Simulation summary

## TiIrPtZn (I-4m2)
DFT (r2SCAN) results
plasma frequency along the a axis: 2.9 eV
ħω_p,c: 8.1 eV

## WSi (P4/nmm, No. 129)
PBEsol + spin-orbit coupling results
plasma frequency along the a axis: 3.1 eV
ħω_p,c: 3.2 eV

## C11b Ni2Ta
DFT (r2SCAN) results
free-carrier plasma frequency: 4.3 eV
square root of the mean-square Fermi velocity: 0.48 ×10⁶ m/s
DOS at EF summed over both spin channels: 0.39 per eV per atom
electron–phonon mass-enhancement parameter λ: 0.31
transport electron-phonon coupling constant: 0.30
λtr-weighted median phonon energy: 18 meV

## Nb3GaC (Cmcm)
DFT (r2SCAN) results
plasma frequency along the a axis: 3.6 eV
b-axis plasma energy: 2.6 eV
ħω_p,c: 3.7 eV

## half-Heusler PtMgSb
DFT (r2SCAN) results
free-carrier plasma frequency: 6.3 eV
square root of the mean-square Fermi velocity: 0.88 ×10⁶ m/s
DOS at EF summed over both spin channels: 0.40 per eV per atom
electron–phonon mass-enhancement parameter λ: 0.40
transport electron-phonon coupling constant: 0.39
λtr-weighted median phonon energy: 12 meV

## LaIrGe (I41md)
PBEsol + spin-orbit coupling results
free-carrier plasma frequency: 2.3 eV
square root of the mean-square Fermi velocity: 0.33 ×10⁶ m/s
DOS at EF summed over both spin channels: 0.40 per eV per atom
electron–phonon mass-enhancement parameter λ: 0.48
transport electron-phonon coupling constant: 0.48
λtr-weighted median phonon energy: 8.0 meV

## PtRhMg4Si2 (P-6m2, No. 187)
PBEsol + spin-orbit coupling results
free-carrier plasma frequency: 4.8 eV
square root of the mean-square Fermi velocity: 0.91 ×10⁶ m/s
ħω_ln: 21 meV
coupling-weighted RMS phonon energy: 28 meV
λ⟨ω²⟩: 130 meV²
phonon energy at which the cumulative electron-phonon coupling λ(ω) reaches half its total: 21 meV

## Al8Fe4Ca (I4/mmm, No. 139)
DFT (PBEsol) results
majority-spin plasma energy: 2.9 eV
Fermi-level DOS of majority-spin electrons: 0.23 per eV per atom
majority-spin electron–phonon coupling constant λ: 0.24
electron–phonon transport coupling constant λtr for majority-spin carriers: 0.25
minority-spin plasma energy: 2.4 eV
minority-spin density of states at the Fermi level: 0.45 per eV per atom

## Sc5AsSe4 (Immm)
DFT (r2SCAN) results
plasma frequency along the a axis: 5.1 eV
b-axis plasma energy: 5.5 eV
ħω_p,c: 5.1 eV

## NiAs-type CuSn (P63/mmc)
DFT (r2SCAN) results
plasma frequency along the a axis: 8.6 eV
ħω_p,c: 7.7 eV

## WTi3 (Cmcm, No. 63)
PBEsol + spin-orbit coupling results
free-carrier plasma frequency: 3.6 eV
square root of the mean-square Fermi velocity: 0.23 ×10⁶ m/s
DOS at EF summed over both spin channels: 1.59 per eV per atom
electron–phonon mass-enhancement parameter λ: 1.50
transport electron-phonon coupling constant: 1.39
λtr-weighted median phonon energy: 13 meV

## Zr2CN (P4/mmm)
DFT (r2SCAN) results
free-carrier plasma frequency: 6.2 eV
square root of the mean-square Fermi velocity: 0.89 ×10⁶ m/s
ħω_ln: 37 meV
coupling-weighted RMS phonon energy: 46 meV
λ⟨ω²⟩: 1100 meV²
phonon energy at which the cumulative electron-phonon coupling λ(ω) reaches half its total: 33 meV

## MoW (Cmmm, No. 65)
DFT (r2SCAN) results
free-carrier plasma frequency: 7.9 eV
square root of the mean-square Fermi velocity: 0.91 ×10⁶ m/s
ħω_ln: 21 meV
coupling-weighted RMS phonon energy: 23 meV
λ⟨ω²⟩: 180 meV²
phonon energy at which the cumulative electron-phonon coupling λ(ω) reaches half its total: 22 meV

## Ta4Sr3O12 (Im-3, No. 204)
PBEsol + spin-orbit coupling results
free-carrier plasma frequency: 3.7 eV
square root of the mean-square Fermi velocity: 0.63 ×10⁶ m/s
ħω_ln: 32 meV
coupling-weighted RMS phonon energy: 48 meV
λ⟨ω²⟩: 470 meV²
phonon energy at which the cumulative electron-phonon coupling λ(ω) reaches half its total: 37 meV

## Au3SrGe (P4/nmm, No. 129)
DFT (r2SCAN) results
free-carrier plasma frequency: 5.2 eV
square root of the mean-square Fermi velocity: 0.73 ×10⁶ m/s
ħω_ln: 4.0 meV
coupling-weighted RMS phonon energy: 7.4 meV
λ⟨ω²⟩: 74 meV²
phonon energy at which the cumulative electron-phonon coupling λ(ω) reaches half its total: 3.2 meV

## Al3AuLa (I4mm, No. 107)
DFT (r2SCAN) results
free-carrier plasma frequency: 4.2 eV
square root of the mean-square Fermi velocity: 0.76 ×10⁶ m/s
DOS at EF summed over both spin channels: 0.24 per eV per atom
electron–phonon mass-enhancement parameter λ: 0.22
transport electron-phonon coupling constant: 0.22
λtr-weighted median phonon energy: 14 meV

## NiCuSb2 (P-3m1)
PBEsol + spin-orbit coupling results
free-carrier plasma frequency: 6.2 eV
square root of the mean-square Fermi velocity: 0.85 ×10⁶ m/s
ħω_ln: 13 meV
coupling-weighted RMS phonon energy: 15 meV
λ⟨ω²⟩: 67 meV²
phonon energy at which the cumulative electron-phonon coupling λ(ω) reaches half its total: 14 meV

## Al4GaTi5 (P4/mmm, No. 123)
DFT (r2SCAN) results
free-carrier plasma frequency: 4.9 eV
square root of the mean-square Fermi velocity: 0.44 ×10⁶ m/s
DOS at EF summed over both spin channels: 0.75 per eV per atom
electron–phonon mass-enhancement parameter λ: 0.38
transport electron-phonon coupling constant: 0.41
λtr-weighted median phonon energy: 22 meV

## Ni2SrP4 (Fddd, No. 70)
DFT (r2SCAN) results
free-carrier plasma frequency: 2.9 eV
square root of the mean-square Fermi velocity: 0.40 ×10⁶ m/s
DOS at EF summed over both spin channels: 0.34 per eV per atom
electron–phonon mass-enhancement parameter λ: 0.31
transport electron-phonon coupling constant: 0.34
λtr-weighted median phonon energy: 18 meV

## AlMgSi (Pnma, No. 62)
DFT (r2SCAN) results
free-carrier plasma frequency: 5.7 eV
square root of the mean-square Fermi velocity: 0.93 ×10⁶ m/s
DOS at EF summed over both spin channels: 0.25 per eV per atom
electron–phonon mass-enhancement parameter λ: 0.37
transport electron-phonon coupling constant: 0.37
λtr-weighted median phonon energy: 23 meV

## Ag4CaBa (P6/mmm, No. 191)
DFT (r2SCAN) results
plasma frequency along the a axis: 4.8 eV
ħω_p,c: 3.1 eV

## RuSi (Immm, No. 71)
DFT (r2SCAN) results
plasma frequency along the a axis: 5.3 eV
b-axis plasma energy: 4.4 eV
ħω_p,c: 2.3 eV

## Zr12InAl3 (P4/mmm)
DFT (r2SCAN) results
plasma frequency along the a axis: 3.5 eV
ħω_p,c: 3.3 eV

## Cd3Y (Fm-3m, No. 225)
DFT (r2SCAN) results
free-carrier plasma frequency: 5.4 eV
square root of the mean-square Fermi velocity: 0.91 ×10⁶ m/s
ħω_ln: 8.5 meV
coupling-weighted RMS phonon energy: 11 meV
λ⟨ω²⟩: 40 meV²
phonon energy at which the cumulative electron-phonon coupling λ(ω) reaches half its total: 7.9 meV